Simulation summary

HSE06 hybrid DFT gives the (F_{O}–Mg_{Ti}) defect complex in antiferrodistortive strontium titanate (charge 0, spin 1/2, on the O site with 4 Sr and 2 Ti at a mean 2.49 Å, about C1 symmetry, nucleus: O with 1 Ti at 2.02 Å, 1 Mg at 2.04 Å and 3 Sr at 2.72 to 2.83 Å, with the most spin) (remark: this charge is never the stable one; some of the distortion may be the host's own) a smallest-magnitude principal value of the ¹⁷O hyperfine tensor of 71.2 MHz, a principal component of A(¹⁷O) with the second-largest magnitude of 72.3 MHz, a principal component of A(¹⁷O) with the largest absolute value of -259 MHz and a core-polarisation term of the isotropic ¹⁷O HFCC of 94.4 MHz.

HSE06 hybrid DFT gives In_{Hf} in ferroelectric orthorhombic hafnium oxide (charge +1, spin 1, about C1 symmetry, nucleus: O with 3 Hf at 2.11 to 2.25 Å and 1 O at 2.34 Å, 4.43 Å from the atom with the most spin) (remark: a lower, rearranged state exists; the electron may be partly the host's own) a smallest-magnitude principal value of the ¹⁷O hyperfine tensor of 7.69 MHz, a principal component of A(¹⁷O) with the second-largest magnitude of 9.17 MHz, a principal component of A(¹⁷O) with the largest absolute value of -91.4 MHz and a core-polarisation term of the isotropic ¹⁷O HFCC of 28.9 MHz.

HSE06 hybrid DFT gives the (Hf_{Si}–O_{i}) defect complex in alpha-quartz silica (charge +2, spin 1, about C1 symmetry, nucleus: O with 1 Si at 1.62 Å and 1 Hf at 1.93 Å, 2.57 Å from the atom with the most spin) a smallest-magnitude principal value of the ¹⁷O hyperfine tensor of -1.98 MHz, a principal component of A(¹⁷O) with the second-largest magnitude of -2.38 MHz, a principal component of A(¹⁷O) with the largest absolute value of -10.4 MHz and a core-polarisation term of the isotropic ¹⁷O HFCC of 2.08 MHz.

HSE06 hybrid DFT predicts that W_{Sn} in tetragonal rutile tin dioxide (charge +1, spin 1/2, about D2h symmetry, nucleus: O with 1 W at 1.95 Å and 2 Sn at 2.15 Å, 1.95 Å from the atom with the most spin, mean of 2 alike) (remark: sensitive to the k-mesh) has a smallest-magnitude principal value of the ¹⁷O hyperfine tensor of -0.09 MHz, a principal component of A(¹⁷O) with the second-largest magnitude of 1.82 MHz, a principal component of A(¹⁷O) with the largest absolute value of 4.87 MHz and a core-polarisation term of the isotropic ¹⁷O HFCC of -2.05 MHz.

HSE06 hybrid DFT gives the (Cl_{O}–Ge_{Zr}) defect complex in baddeleyite (zirconia) (charge 0, spin 1/2, on the O site with 3 Zr at a mean 2.09 Å, about C1 symmetry, nucleus: O with 3 Zr at 2.13 to 2.28 Å and 1 Ge at 2.16 Å, 2.16 Å from the atom with the most spin) (remark: this charge is never the stable one) a smallest-magnitude principal value of the ¹⁷O hyperfine tensor of -88.4 MHz, a principal component of A(¹⁷O) with the second-largest magnitude of -88.7 MHz, a principal component of A(¹⁷O) with the largest absolute value of -134 MHz and a core-polarisation term of the isotropic ¹⁷O HFCC of 11.4 MHz.

HSE06 hybrid DFT gives the (C_{O}–Y_{Al}) defect complex in alpha-alumina (R-3c) (charge 0, spin 1, about C1 symmetry, nucleus: O with 4 Al at 1.85 to 1.99 Å, 2.63 Å from the atom with the most spin) a smallest-magnitude principal value of the ¹⁷O hyperfine tensor of -6.67 MHz, a principal component of A(¹⁷O) with the second-largest magnitude of -6.88 MHz, a principal component of A(¹⁷O) with the largest absolute value of -19.3 MHz and a core-polarisation term of the isotropic ¹⁷O HFCC of 3.13 MHz.

HSE06 hybrid DFT gives W on In's site next to a vacancy of Zn in InGaZnO4 (P2/m) (Ga and Zn ordered in rows, charge 0, spin 1/2, on the In site with 6 O at a mean 2.19 Å, about C1 symmetry, nucleus: O with 1 Ga at 1.92 Å, 2 In at 2.16 to 2.19 Å and 1 W at 2.60 Å, 2.6 Å from the atom with the most spin) (remark: sensitive to the k-mesh; rough, as it's sensitive to the k-mesh) a smallest-magnitude principal value of the ¹⁷O hyperfine tensor of -15.4 MHz, a principal component of A(¹⁷O) with the second-largest magnitude of -15.8 MHz, a principal component of A(¹⁷O) with the largest absolute value of -19.9 MHz and a core-polarisation term of the isotropic ¹⁷O HFCC of 0.43 MHz.

HSE06 hybrid DFT predicts that the (N_{O}–N_{O}) defect complex in HZO (Pc) (polar orthorhombic phase, Hf and Zr in alternate (001) planes, charge -1, spin 1/2, on the O site with 2 Hf and 1 Zr at a mean 2.11 Å and the O site with 2 Hf and 2 Zr at a mean 2.19 Å, about C1 symmetry, nucleus: O with 2 Zr at 2.14 to 2.26 Å and 2 Hf at 2.15 to 2.25 Å, 2.79 Å from the atom with the most spin) (remark: this charge is never the stable one) has a smallest-magnitude principal value of the ¹⁷O hyperfine tensor of -7.00 MHz, a principal component of A(¹⁷O) with the second-largest magnitude of -7.09 MHz, a principal component of A(¹⁷O) with the largest absolute value of -19.6 MHz and a core-polarisation term of the isotropic ¹⁷O HFCC of 3.15 MHz.

HSE06 hybrid DFT gives the (N_{O}–N_{O}) defect complex in hexagonal lanthanum oxide (P-3m1) (charge +2, spin 1, on the O site with 6 La at a mean 2.73 Å and the O site with 4 La at a mean 2.39 Å, about Cs symmetry, nucleus: O with 4 La at 2.36 to 2.42 Å, 3.15 Å from the atom with the most spin, mean of 2 alike) a smallest-magnitude principal value of the ¹⁷O hyperfine tensor of -0.16 MHz, a principal component of A(¹⁷O) with the second-largest magnitude of -1.01 MHz, a principal component of A(¹⁷O) with the largest absolute value of -2.88 MHz and a core-polarisation term of the isotropic ¹⁷O HFCC of 0.78 MHz.

HSE06 hybrid DFT gives the (Ca_{Ga}–Cl_{O}) defect complex in β-gallium oxide (C2/m) (charge +1, spin 1/2, on the O site with 3 Ga at a mean 1.91 Å and the Ga site with 6 O at a mean 2.00 Å, about C1 symmetry, nucleus: O with 2 Ga at 1.91 to 2.07 Å and 1 Ca at 2.36 Å, with the most spin) a smallest-magnitude principal value of the ¹⁷O hyperfine tensor of 75.1 MHz, a principal component of A(¹⁷O) with the second-largest magnitude of 78.1 MHz, a principal component of A(¹⁷O) with the largest absolute value of -309 MHz and a core-polarisation term of the isotropic ¹⁷O HFCC of 109 MHz.

HSE06 hybrid DFT predicts that the (N_{O}–N_{O}) defect complex in bixbyite indium oxide (charge +2, spin 1, about C2 symmetry, nucleus: O with 4 In at 2.13 to 2.25 Å, 3.5 Å from the atom with the most spin, mean of 2 alike) has a smallest-magnitude principal value of the ¹⁷O hyperfine tensor of -1.42 MHz, a principal component of A(¹⁷O) with the second-largest magnitude of -1.42 MHz, a principal component of A(¹⁷O) with the largest absolute value of -4.30 MHz and a core-polarisation term of the isotropic ¹⁷O HFCC of 0.68 MHz.

HSE06 hybrid DFT gives the (F_{O}–P_{Si}) defect complex in zircon (ZrSiO4) (charge +1, spin 1/2, about Cs symmetry, nucleus: O with 1 Si at 1.65 Å and 2 Zr at 2.18 to 2.25 Å, 2.57 Å from the atom with the most spin) (remark: this charge is never the stable one) a smallest-magnitude principal value of the ¹⁷O hyperfine tensor of -25.6 MHz, a principal component of A(¹⁷O) with the second-largest magnitude of -25.7 MHz, a principal component of A(¹⁷O) with the largest absolute value of -55.5 MHz and a core-polarisation term of the isotropic ¹⁷O HFCC of 7.43 MHz.